BaCu6SeTe6 in P2 / DFT-r2SCAN / calculated occupied-unoccupied gap 0.000 eV
TiS3 in Cmcm, sheet, 1 layer / r2SCAN+D3(BJ) / formation energy -1.19 eV per atom
SrNi3Si2 in #194, neutral V_Ni (7-fold site), vs. pure elements, 36 atoms/cell / DFT-PBEsol / energy of formation 1.38 eV
Sc2Ti2Ge2N in I4/mmm, (100) surface, 10.0 Å film / r2SCAN+SOC (remark: doubtful: it includes the strain energy of another functional's geometry) / surface energy 1.70 J m⁻²
Sb2STe2, neutral V_S (3-fold site) in a sheet, 40 atoms/cell / HISS+SOC (remark: doubtful: the cells may differ in a second way, such as a distortion that only some of them made, so their differences needn't come from the stated change) / VBM depth below vacuum 5.72 eV
NaCl-type yttrium monoselenide / DFT-PBEsol / electronic DOS in a window of about ±0.4 eV centered on the Fermi energy 0.449 states/eV per atom
CZTSe in #121, Sb_Se, 1/16 substitution / mBEEF (remark: doubtful: it includes the strain energy of another functional's geometry) / substitutional energy 1.24 eV
Zr2TaWC4 in #10, neutral Ta_W, 32 atoms/cell / DFT-PBEsol / electronic DOS in a window of about ±0.4 eV centered on the Fermi energy 0.290 states/eV per atom